crystal, case, method, minimum C-Mo distance [Å], net Bader charge of the C solute atom [e], atomic volume of the C solute (Voronoi) [Å³]
"bcc Mo asymmetric Σ75 (3 -4 0)/(2 -11 10) GB, 52.2° misorientation, with interstitial C", "ML-potential energy ranking 118 of 140 (1 = lowest energy), solute loading 0.67 atoms per nm²", r²SCAN, 1.94, -1.54, 9.4